Calculated properties

Crystal, Space group, Case, Method, Remark, Result
amorphous InGaZnO4 of low density (5.53 g/cm³), -, "O atom (neighbours Ga at 1.84 Å (which has 3 O), Ga at 1.84 Å (4 O), Zn at 2.04 Å (5 O); 2.45 Å from the defect) at an O vacancy with one H 2.3 Å away (charge 0; as H on metal; the missing O was bonded to 1 Ga and 2 Zn; the metals nearest to the vacant site are Ga at 1.6 Å, Zn at 2.0 Å, Zn at 2.7 Å, Ga at 3.0 Å and Ga at 3.7 Å)", HSE06 on r2SCAN geometries, a learned potential made the glass; the structure isn't a minimum in HSE06; it may ionize in a larger cell; this form is never the stable one in HSE06, s-channel spin population in the atom's projector augmented-wave sphere 0.005 electrons; α minus β p-electron population in the atom's PAW sphere 0.043 electrons
HfZrO4, Pc, "Pt on Hf's site, polar orthorhombic phase, Hf and Zr in alternate (001) planes, charge -3, spin 1/2, about C1 symmetry, nucleus: O with 2 Zr at 2.05 to 2.19 Å and 1 Hf at 2.15 Å, 2.64 Å from the atom with the most spin", PBEsol on HSE06 geometries, this charge is never the stable one, ¹⁷O isotropic hyperfine coupling constant -32.1 MHz; ¹⁷O anisotropic HFCC A_aniso (A∥ = A_iso + 2A_aniso) -15.2 MHz; integrated spin magnetization in the atom's Voronoi volume 0.108 electrons
CH3CH2I adsorbed on the (0001) face of ruthenium already covered with 1.9 cyclopentadienyl ligands per square nanometer, -, slab area 1.59 × 10⁻¹⁴ cm² per cell, RPBE//rev-vdW-DF2, the same calculation in rev-vdW-DF2 missed its lab check on clean surfaces; the clean surface's cell may differ in width, coverage-induced change in adsorption energy from the clean surface (positive if weaker) 0.34 eV
clean (1-102) facet of α-phase Al2O3, -, "ordered monolayer of the sulfonic acid C10H5F17O3S (R-SO3H → RSO3* + H*, R = 1H,1H,2H,2H-perfluorodecyl, H* on a surface anion), Γ = 3.08 molecules nm⁻², 3/cell", optB88-vdW on rev-vdW-DF2 geometries, this kind of calculation missed its lab check; such changes were mostly too negative, "change in work function after coating, taken as the vacuum-level step with band bending neglected 0.61 eV"
a Si dangling bond (backed by three N) with B in place of the Si near the interface of Si3N4 on the polar faces of GaN, -, "5.1 Å into the amorphous Si3N4 from interface 2, the N face, (000-1), of GaN against Si3N4", r2SCAN, one site in one model; shallow levels aren't counted, charge state stable throughout the band gap of GaN 0.00 e
a-InGaZnO (In:Ga:Zn = 3:1:1), -, "In atom (bonded to 5 O and 1 H; to 6 O without the defect; 2.00 Å from the defect) at interstitial H (charge -1; as H on metal; nearest metals In at 1.9 Å, In at 2.0 Å, Zn at 2.7 Å, Ga at 2.9 Å and In at 3.4 Å)", LAK on r2SCAN geometries, "such values missed their lab check, which had only other elements; a learned potential made the glass; usually not the lowest form at this charge", nuclear quadrupole interaction constant C_Q(¹¹⁵In) 184 MHz
adsorbed Hf atom (Hf_ad) on free-standing monolayer 1T-HfS2, -, -, rev-vdW-DF2, such values missed their lab check, (+1/+2) CTL above the VBM 0.41 eV; (+1/+2) CTL below the CBM 0.82 eV; absolute (+2/+1) transition level (vacuum level = 0) -6.11 eV; (0/+1) CTL above the VBM 0.70 eV; (0/+1) CTL below the CBM 0.53 eV; absolute (+1/0) transition level (vacuum level = 0) -5.82 eV
a-InGaZnO (In:Ga:Zn = 1:2:1), -, "O atom (bonded to 1 In, 2 Ga and 1 Zn; 2.85 Å from the defect) at an O vacancy holding one H (charge +1; as H on metal; the missing O was bonded to 1 In, 1 Ga and 1 Zn; nearest metals Zn at 2.0 Å, Ga at 2.0 Å, In at 2.9 Å, Ga at 3.1 Å and Ga at 3.2 Å)", r2SCAN, such values missed their lab check; a learned potential made the glass, oxygen-17 quadrupolar coupling C_Q 2.51 MHz; ηQ 0.69